First-principles data

[r2SCAN+rVV10] α-cristobalite SiO2(101) with 4.9 single silanols per nm², band of the Si-O stretch of OH bonded to Si (mixed with the motion of the slab's own bonds; 3 modes per cell) at the reacting site after the step Ga-O-H* + HfCl4 → Ga-O-HfCl3* + HCl (earlier: GaMe3 binds at O-H and loses Me as CH4, then H2O replaces the grafted group's Me with OH, releasing CH4 (twice)), 1.6 nm² cell (remark: the product may have lower forms): average length of the bonds undergoing the stretching vibration = 1.623 Å, Cartesian interatomic force constant along the bond = 27.5 eV/Å², fraction of the band's vibrational character from the assigned motion = 67 %